* Ga7MgSr2 (P-4m2): PBEsol energy of formation -0.4 eV per atom